bare copper (100) facet, etch step NF3(g) → F (on 2 Cu) + NF2 (on 3 Cu) (NF3 breaking its N-F bond), simulation cell with a 1.01 nm² cross-section parallel to the surface by r2SCAN+rVV10 (remark: not checked against measurements) → energy barrier from the adsorbed state 0.15 eV, transition-state energy vs. reactants at infinite separation -0.13 eV, reverse activation barrier, Ea,rev 2.50 eV, maximum energy climb along the reaction path, from any state to a later one 0.15 eV
clean (110) surface of tungsten, reaction Ta(NMe2)5 → Ta(NMe2)4* + NMe2* (Ta(NMe2)5 = pentakis(dimethylamido)tantalum) at a full inhibitor layer of butanethiol (bound by BuSH → C4H9* + S* + ½ H2; 2.7 per nm²), less one molecule per cell,, at a gas pressure of 10 Pa, in a 1.48 nm² simulation cell by transition-state theory on rev-vdW-DF2//r2SCAN+rVV10 (remark: not checked against measurements; a product has no bond to the surface, and might desorb; from a constrained structure, not a true saddle; the inhibitors move aside, over an unknown barrier; with estimated vibrations) → log kb (base 10, backward reaction, s⁻¹) at 250 °C 4.9
a-SiO₂ with a surface OH coverage of 4.1 per nm², reaction O-H* + TiCl4 → O-TiCl3* + HCl at a full inhibitor layer of bis(dimethylamino)dimethylsilane (bound by SiMe2(NMe2)2 + H* → SiC4H12N* + C2H7N; 2.1 per nm²), less one molecule per cell,, at a gas pressure of 10 Pa, in a 1.45 nm² simulation cell by transition-state theory on rev-vdW-DF2//r2SCAN+rVV10 (remark: not checked against measurements; a higher saddle may lie on the way; an unconfirmed saddle; one patch of a glass that a learned potential made; the reference layer relaxed to a lower form; the slab has a lower form; with estimated vibrations) → Arrhenius activation energy at 250 °C, relative to the adsorbed state 0.46 eV, log10 of the rate constant from the adsorbed state in s⁻¹ at 250 °C 8.6, log kb (base 10, backward reaction, s⁻¹) at 250 °C 11.3, log10 of the probability of reaction per gas-surface collision at 250 °C -5.6
amorphous InGaZnO_x (In/Ga/Zn molar ratio 2/1/1), O atom (bonded to 2 In, 1 Ga and 1 Zn at 2.03 to 2.15 Å), non-defective cell, melt-quench realization 1 by LAK on r2SCAN geometries (remark: such values missed their lab check; a learned potential made the glass) → ¹⁷O quadrupolar coupling constant C_Q 2.49 MHz